First-principles data

* CeIBrF (space group R3m): r²SCAN+rVV10 d_NN(Ce–F) 2.43 Å, d_NN(Br–F) 3.09 Å, d_NN(Ce–I) 3.30 Å
* TaZrMg (space group Cmme): r2SCAN Ta–Ta nearest-neighbor distance 2.78 Å, d_NN(Zr–Ta) 2.92 Å, Mg–Mg nearest-neighbor distance 2.99 Å
* BaMnSe2 (space group P21/c): r²SCAN+rVV10 d_NN(Mn–Se) 2.49 Å, d_NN(Ba–Se) 3.20 Å
* SnIrRhTi (space group I4̄m2): r2SCAN d_NN(Rh–Sn) 2.76 Å, d_NN(Ti–Ir) 2.76 Å, d_NN(Ti–Rh) 2.76 Å
* Bi₂PtOsZr₂ (space group I4̄2d): r2SCAN d_NN(Os–Bi) 2.78 Å, d_NN(Zr–Os) 2.79 Å, d_NN(Zr–Pt) 2.82 Å
* ThCsTe₂Br (space group P2₁/m): r²SCAN+rVV10 d_NN(Th–Br) 2.82 Å, d_NN(Th–Te) 3.07 Å, d_NN(Cs–Br) 3.55 Å
* Ca3MnN4 (space group Pmn21): r2SCAN d_NN(Mn–N) 1.70 Å, d_NN(Ca–N) 2.20 Å
* Y₂PTe (space group R3m): r²SCAN+rVV10 d_NN(Y–P) 2.77 Å, d_NN(Y–Te) 3.14 Å
* CsReP₂O₈ (space group P3̄): r2SCAN d_NN(P–O) 1.48 Å, d_NN(Re–O) 1.95 Å, d_NN(Cs–O) 3.14 Å
* Ga₄Cu₄Y₃ (space group Immm): r2SCAN Cu–Cu nearest-neighbor distance 2.48 Å, d_NN(Cu–Ga) 2.50 Å, d_NN(Y–Ga) 2.98 Å
* NpRbCl₅ (space group C2/c): r²SCAN+U d_NN(Np–Cl) 2.55 Å, d_NN(Rb–Cl) 3.30 Å
* MnK₃Cl₆ (space group P2₁/c): r²SCAN+U+rVV10 d_NN(Mn–Cl) 2.31 Å, d_NN(K–Cl) 2.97 Å
* AmTi2O6 (space group C2/m): r2SCAN d_NN(Ti–O) 1.85 Å, d_NN(Am–O) 2.19 Å
* NbLiO₃ (space group Pbcm): r2SCAN d_NN(Nb–O) 1.88 Å, d_NN(Li–O) 1.93 Å
* In₃Ce (space group Pm3̄m): r2SCAN d_NN(Ce–In) 3.32 Å
* Ba₅Ge₂Br₂ (space group Cmce): r²SCAN+rVV10 d_NN(Ba–Ge) 3.25 Å, d_NN(Ba–Br) 3.32 Å
* RhFe₂Zr₃ (space group P4/mmm): r2SCAN d_NN(Zr–Fe) 2.74 Å, d_NN(Zr–Rh) 2.84 Å
* AlGaAu₂Sr (space group P4/nmm): r2SCAN d_NN(Au–Al) 2.61 Å, d_NN(Au–Ga) 2.61 Å, d_NN(Sr–Ga) 3.41 Å
* C₁₅H₁₈N₂ (space group P1̄): r²SCAN+rVV10 d_NN(H–N) 1.03 Å, d_NN(C–H) 1.08 Å, d_NN(C–N) 1.34 Å, C–C nearest-neighbor distance 1.38 Å
* HgGe2S4 (space group I4/m): r²SCAN+rVV10 d_NN(Ge–S) 2.23 Å, d_NN(Hg–S) 3.66 Å
* Zn₁₂Ni₅Ba₂ (space group R3̄m): r2SCAN Ni–Ni nearest-neighbor distance 2.42 Å, d_NN(Ni–Zn) 2.47 Å, d_NN(Ba–Zn) 3.17 Å
* Heusler InPd₂Dy: r2SCAN d_NN(Dy–Pd) 2.92 Å, d_NN(Pd–In) 2.92 Å
* NbMnAs (space group P-62m): r2SCAN d_NN(Mn–As) 2.46 Å, d_NN(Nb–As) 2.69 Å
* RuLaAs₂ (space group I4/mmm): r2SCAN d_NN(Ru–As) 2.44 Å, As–As nearest-neighbor distance 2.94 Å, d_NN(La–As) 3.06 Å